{"formula": "orthorhombic TaNbCo3Cu", "sg": "Amm2, #38", "case": "tungsten on the tantalum site, 1/6 substitution", "xc": "r2SCAN+SOC", "density of states within about 0.4 eV of the Fermi level [states/eV per atom]": 1.230}
{"formula": "Sr3BiO6", "sg": "R-3", "case": "Ba substituting for Sr (site 2 of 2), 16.7% Ba", "xc": "r2SCAN", "density of states within about 0.4 eV of the Fermi level [states/eV per atom]": 1.059}
{"formula": "cubic RhCoAl2", "sg": "Fm-3m, #225", "case": "neutral rhodium-on-cobalt antisite defect, periodic cell with 32 atoms", "xc": "PBEsol", "remark": "doubtful", "density of states within about 0.4 eV of the Fermi level [states/eV per atom]": 0.393}
{"formula": "Ir3Rh2", "sg": "I4/mmm", "xc": "r2SCAN", "density of states within about 0.4 eV of the Fermi level [states/eV per atom]": 1.069}